DFT results

Within G₀W₀@HSE06, with spin-orbit coupling where it matters, averaged at 300 K, over all directions, La2 O5 Ti1 [Pnma] (start: HSE06, carriers: electrons) is found to have an average electron effective mass (G0W0) of 2.30 mₑ.

MgMnPF [P4/nmm] was studied in HSE06 hybrid DFT, where its calculated energy gap equals 0.8 eV.

Within r2SCAN meta-GGA, Co3 Ni5 [Cmmm] is found to have an elastic shear modulus of 77 GPa and an elastic modulus of 207 GPa.

Within r2SCAN+rVV10, Ni2CoSe4 [Cm] is found to have a maximum on-site magnetic moment of 0.73 μB, a saturation magnetization of 0.01 T and a Fermi-level spin polarization magnitude of 33 %.

Ba1 La1 Mg1 O6 Ru1 [F-43m] was studied in HSE06 hybrid DFT, where its calculated energy gap equals 2.3 eV.

Within r2SCAN+rVV10, LiSr3Sn [Cmcm] is found to have a cell volume per atom of 37 A^3/atom.

Cu2 Sc1 Te4 Y1 [P3m1] was studied in r2SCAN+rVV10, where its bulk modulus K equals 60 GPa.

Within r2SCAN meta-GGA, Y3CTe [Cmcm] is found to have a cell volume per atom of 24 A^3/atom.

Ge1 S3 Sc4 [I4/mmm] was studied in isotropic Eliashberg theory in r2SCAN, where its superconducting critical temperature T_c from the isotropic Eliashberg equations equals 0.0 K.

spinel Y2CdS4 [Fd-3m] was studied in r2SCAN meta-GGA, where its formation energy equals -2.0 eV/atom.

Within r2SCANh, B5 H2 K3 O10 [C2] is found to have a calculated energy gap of 5.7 eV.

Cu2 Ga2 S1 Te3 [Fmm2] was studied in r2SCAN meta-GGA, where its calculated E_P at the smallest direct gap equals 1.09 eV.

Al1 Si1 W1 [P3212] was studied in r2SCAN meta-GGA, where its formation energy equals -0.3 eV/atom.

Within AMSET without the carriers' screening of phonons (r2SCAN's bands fitted to HSE06's, with spin-orbit coupling), Ag2GaAlS4 [I-4] is found to have a μ_n at 600 K from AMSET of 80 cm²/Vs, an AMSET-calculated power factor (PF) at 600 K, maximised over electron concentration of 4.1 μW/(cm K²), an n-type Seebeck coefficient S (10¹⁹ cm⁻³, 600 K, AMSET) of -201 uV/K, a maximum n-type thermoelectric figure of merit at 600 K for an assumed κ_L of 0.21, a second-best-axis μ_n at 600 K computed with AMSET of 77 cm²/Vs and an electron POP scattering rate at 600 K (undoped crystal) of 84.5 per ps.

As2 Mg2 O8 Sr1 [R-3] was studied in DD-r2SCANH with spin-orbit coupling, where its DD-r²SCANH direct–fundamental gap difference E_g,dir − E_g equals 0.06 eV.

Hf2 N2 Sc1 [Immm] was studied in Meep, on r2SCAN, where its ER of the wire-grid polarizer (WGP) at 365 nm equals 21.0 dB and its wire-grid polarizer transmittance at 365 nm equals 64 %.

Within rev-vdW-DF2, Sn2 Te3 [R-3m] is found to have a cell volume per atom of 32 A^3/atom.

Within strained cells' levels (r2SCAN, without spin-orbit coupling), Ba9 C1 N10 Nb2 O1 [P-1] is found to have a hole deformation potential Ξ_h of 1.8 eV.

Within r2SCAN meta-GGA, Cu2 Ru1 Zn5 [I4/mmm] is found to have a principal plasma energy ratio ħω_p,mid/ħω_p,max of 1, a solar absorptance of a flat surface of 39 %, a T_vis (daylight, 200 nm thick film) of 0.00 %, a localised surface plasmon Q factor (−ε_1/ε_2) for 555 nm light of 0.00, a reflectivity R(λ = 555 nm) of 48 % and a polarization-dependent reflectance difference (555 nm) of 17 points.

As4 Fe4 La1 Rb1 [P4/mmm] was studied in r2SCAN+DMFT at 600 K with no U on the anions and a fixed double counting, paramagnetic, from the conductivity under 0.5 eV, where its effective plasma frequency ω_p from the DMFT optical spectral weight below 0.5 eV equals 2.76 eV.

Within at 1064 nm, r2SCAN carried to HSE06's gap by Miller's rule, Ga(IO3)3 [P63] (wavelength: 1064) is found to have a maximum phase-matched d_eff at 1064 nm of 5.13 pm/V, a NLO FOM d²/n³ (phase-matched, 1064 nm) of 3.71 pm²/V², a powder SHG coefficient at 1064 nm of 8.355 pm/V and a maximum second-order NLO coefficient d with the second harmonic co-polarized with the 1064 nm pump of 10.01 pm/V.

sarcopside-type nickel phosphate was studied in Boltzmann equation in the hybrid HSE06 (remark: without scattering by spins), where its max-to-min anisotropy ratio of the phonon thermal conductivity at 300 K from HSE06 BTE calculations equals 1.70, its lowest principal lattice thermal conductivity κ_lat at T = 300 K with the HSE06 hybrid functional equals 5.05 W/m·K and its average lattice thermal conductivity at 300 K from the Boltzmann transport equation (HSE06) equals 7.06 W/m·K.

Within r2SCAN meta-GGA, a (031)-oriented surface of Al1 Re1 Sc1 [Imma] is found to have a work function φ of 3.9 eV.

Mg3 Na1 O4 Rb1 [Cm] was studied in ensemble Monte Carlo (on r2SCAN's valleys corrected by HSE06) (remark: still rising where the simulation ends), where its peak electron drift velocity at 600 K equals 1.545 10⁷ cm/s.

Within vdW-DF-cx, hafnium pentatelluride [Cmcm] is found to have a magnetic moment per atom of 0.0 μ_B/atom.

Dy1 Ge1 Ir1 [Pnma] was studied in anisotropic Eliashberg theory in PBEsol, where its anisotropic Eliashberg T_c equals 0.1 K.

A (110)-oriented surface of Co3 Ga16 Y4 [P4/mmm] (spin-unpolarized) was studied in r2SCAN meta-GGA, where its surface energy σ equals 1.3 J/m2.

Within r2SCAN meta-GGA, La2 O5 Zr1 [Pnma] is found to have a bulk modulus K of 165 GPa.

Cu2 Hg1 S2 Se2 Si1 [C2] (temperature: 600, carriers: electrons, doping: 19) was studied in AMSET, without screening, in r2SCAN with spin-orbit coupling, where its μ_n at 600 K from AMSET equals 128 cm²/Vs, its n-type Seebeck coefficient S (10¹⁹ cm⁻³, 600 K, AMSET) equals -162 uV/K and its AMSET-calculated power factor (PF) at 600 K, maximised over electron concentration equals 4.1 μW/(cm K²).

Al3 Rh1 Sc4 [Im-3m] was studied in r2SCAN meta-GGA, where its cell volume per atom equals 18 A^3/atom.

Within r2SCAN meta-GGA, Ca3Au7Sn2Ge2 [Imm2] is found to have a mass per unit volume of 10.57 g/cm^3, an energy above the convex hull of competing phases of 11 meV atom⁻¹, a cohesive energy of the solid of 3.72 eV/atom and an electronic DOS g(E_F) of 0.34 per eV per atom.

Within r2SCAN+U, Co1 O10 P2 V2 [P21/c] (remark: without LO-TO splitting) is found to have a highest Γ-point phonon frequency of 1144 cm-1.